Simulation summary

r2SCAN run on CoSn-type NiIn, (10-10) facet, a half-occupied layer of NiIn termination above In finished: tensile surface stress averaged over directions = 0.8 N/m
r2SCAN run on Hf2Te (C2/m, monoclinic), (1 0 0) facet, Hf2Te termination above Te finished: work function = 4.00 eV
HSE06 run on CaSnO3 (Cmcm, orthorhombic), (1 3 0) facet, CaO termination above 2 O, from the bulk band edges finished: electron affinity = 1.77 eV
r²SCAN+rVV10 run on double perovskite Cs2LiLuCl6, (1 1 1) facet, a half-occupied layer of Li termination above CsCl3, from the bulk band edges finished: electron affinity = 1.05 eV